{"formula": "MgScAu2", "case": "(110) film, approximately 9 Å thick, with Ag on the outermost Au sites", "xc": "DFT (LDA)", "workfunction [eV]": 3.99}
{"formula": "MnGaB(1 1 0) surface", "sg": "Cmmm", "case": "film 8.3 angstroms in thickness", "xc": "HSEsol", "workfunction [eV]": 4.50}
{"formula": "Pd2NiF8(1 0 0) surface", "sg": "C2/m", "case": "film 8.9 angstroms in thickness", "xc": "SOGGA", "remark": "not the ground state; doubtful", "workfunction [eV]": 6.78}
{"formula": "Ca3Cu4Si2", "sg": "C2/m", "case": "(010) surface, 4.0 Å film", "xc": "DFT-r2SCAN", "workfunction [eV]": 3.04}
{"formula": "UWC2(0 0 1) surface", "sg": "Pnma", "case": "film 16.5 angstroms in thickness", "xc": "r²SCAN+D3(BJ)", "workfunction [eV]": 4.89}
{"formula": "CaZnSn", "case": "(001) film, ≈8-Å-thick layer with the outermost Ca substituted by La, indices in the ordered crystal's lattice basis", "xc": "WC", "workfunction [eV]": 2.44}
{"formula": "Pd2AuTe6(11-20) surface", "sg": "P-31m", "case": "film 14.2 angstroms in thickness", "xc": "DFT-HSE06", "workfunction [eV]": 4.61}
{"formula": "Ag2Te3(0 0 1) surface", "sg": "Immm", "case": "film 9.9 angstroms in thickness", "xc": "HISS", "remark": "doubtful", "workfunction [eV]": 5.13}
{"formula": "PdNi2Al3(1 1 0) surface", "sg": "P4/mmm", "case": "film 10.3 angstroms in thickness", "xc": "v2-sregTM", "workfunction [eV]": 4.86}
{"formula": "Co3Pt2Al", "case": "(110) film, about 8 Å thick ({110} on the underlying tetragonal axes), with Mn for the outermost Al", "xc": "SOGGA", "workfunction [eV]": 4.98}
{"formula": "GeBiGaTe4", "sg": "C2/m", "case": "sheet, 1 layer", "xc": "r²SCAN+SOC", "workfunction [eV]": 5.02}
{"formula": "CoPd2(1 0 0) surface", "sg": "C2/m", "case": "film 9.7 angstroms in thickness", "xc": "DFT-PBEsol", "workfunction [eV]": 4.82}
{"formula": "TaCoAl2(1 1 0) surface", "sg": "P4/mmm", "case": "film 6.0 angstroms in thickness", "xc": "DFT-PBEsol", "workfunction [eV]": 4.51}
{"formula": "Mg2Sc2Zr", "case": "(001) film, approximately 11 Å thick, indexed in the unit cell of the ordered structure", "xc": "DFT-PBEsol", "workfunction [eV]": 3.12}
{"formula": "VW8(1 0 0) surface", "sg": "I4/mmm", "case": "film 18.8 angstroms in thickness", "xc": "HISS", "workfunction [eV]": 4.10}
{"formula": "TaRh3", "sg": "P63/mmc", "case": "(0001) surface, 4.4 Å film", "xc": "DFT-PBEsol", "workfunction [eV]": 4.97}
{"formula": "Ti5Se4(1 0 1) surface", "sg": "I4/m", "case": "film 12.9 angstroms in thickness", "xc": "DFT-r2SCAN", "workfunction [eV]": 3.49}
{"formula": "TiNiCu2", "case": "(001) film, t_film ≈ 10 Å, surface ∥ parent {001}_tet, Ag replacing the outermost Cu", "xc": "DFT-PBEsol", "workfunction [eV]": 4.36}
{"formula": "Pd2Au3CuSn6(10-10) surface", "sg": "P-3m1", "case": "film 10.9 angstroms in thickness", "xc": "BEEF-vdW", "workfunction [eV]": 4.45}
{"formula": "TaRuCoGa", "sg": "F-43m", "case": "(110) surface, 4.3 Å film", "xc": "DFT-HSE06", "remark": "doubtful", "workfunction [eV]": 4.32}
{"formula": "Ba2Pt2Al(11-20) surface", "sg": "R-3m", "case": "film 8.7 angstroms in thickness", "xc": "DFT-r2SCAN", "workfunction [eV]": 2.36}
{"formula": "Ba5Sr4Mg(1 1 0) surface", "sg": "P4/mmm", "case": "film 9.2 angstroms in thickness", "xc": "DFT-r2SCAN", "workfunction [eV]": 2.45}
{"formula": "YbGa2Al2(1 0 0) surface", "sg": "I4/mmm", "case": "film 8.3 angstroms in thickness", "xc": "DFT-PBEsol", "workfunction [eV]": 4.21}
{"formula": "Ni2AgIn2", "case": "(0001) film, about 10 Å thick (on the ordered crystal's own axes)", "xc": "DFT (LDA)", "workfunction [eV]": 4.31}
{"formula": "TiVCrMn", "sg": "F-43m", "case": "(110) surface, 8.2 Å film", "xc": "r²SCAN+rVV10", "workfunction [eV]": 4.77}
{"formula": "FeRh4Si2(0001) surface", "sg": "R-3m", "case": "film 6.6 angstroms in thickness", "xc": "DFT-HSE06", "remark": "doubtful", "workfunction [eV]": 4.51}
{"formula": "Hf6MnZn5(0 0 1) surface", "sg": "Immm", "case": "film 13.7 angstroms in thickness", "xc": "DFT-r2SCAN", "workfunction [eV]": 4.42}
{"formula": "ZrCuSi(0 0 1) surface", "sg": "Pnma", "case": "film 10.8 angstroms in thickness", "xc": "DFT-PBEsol", "workfunction [eV]": 3.49}
{"formula": "Sc2Fe3Al", "sg": "P63/mmc", "case": "(10-10) surface, 8.6 Å film", "xc": "DFT-PBEsol", "workfunction [eV]": 3.51}
{"formula": "Nb5Mo4Ru(1 1 0) surface", "sg": "P4/mmm", "case": "film 4.5 angstroms in thickness", "xc": "DFT-HSE06", "workfunction [eV]": 4.46}
{"formula": "Y5ScAl4(1 1 0) surface", "sg": "P4/mmm", "case": "film 7.5 angstroms in thickness", "xc": "HSE12", "workfunction [eV]": 3.47}
{"formula": "Co5Pt4", "case": "(110) film, parent-cubic {100} orientation, thickness of about 11 Å, with replacement of the outermost cobalt by nickel", "xc": "DFT-PBEsol", "workfunction [eV]": 5.33}